Calculations on CaCuAs2O7 [P21/c] with r2SCAN yield a root-mean-square displacement of Ca along one axis at 298 K of 0.094 Å, a root-mean-square displacement of Cu along one axis at 298 K of 0.083 Å, a root-mean-square displacement of As along one axis at 298 K of 0.074 Å and a root-mean-square displacement of O along one axis at 298 K of 0.102 Å.
Calculations on O1 S1 Y1 [Cmce] with r2SCAN yield an average vibrational frequency of the yttrium atoms of 180 cm⁻¹, an average vibrational frequency of the oxygen atoms of 412 cm⁻¹ and an average vibrational frequency of the sulfur atoms of 242 cm⁻¹.